Crystal; System; Functional; ¹⁷O Fermi contact term [MHz]; A_dip(¹⁷O) (A∥ = A_iso + 2A_dip) [MHz]; ¹⁷O quadrupolar coupling constant CQ [MHz]; Integrated spin magnetization in the atom's Voronoi volume [electrons]
baddeleyite-type hafnium oxide; pair made of a carbon-on-oxygen substitution and a scandium-on-hafnium substitution, charge +2, spin 1/2, on the O site with 3 Hf at a mean 2.08 Å, about C1 symmetry, nucleus: O with 4 Hf at 2.11 to 2.29 Å, 2.54 Å from the atom with the most spin; DD-PBE0 on HSE06 geometries; -10.7; -2.89; -1.04; 0.022